DFT results

With r²SCAN, we obtain for Ti on Hf's site next to interstitial H in HfO2 in Pca21 (charge -2, C1 symmetry, local vibrational mode: the 3rd highest of 3) a KE(defect H)/KE(mode) of 0.90, a mode kinetic energy fraction on O at 2.15 Å from the defect's H of 0.04 and a mode kinetic energy fraction on O at 2.29 Å from the defect's H of 0.03.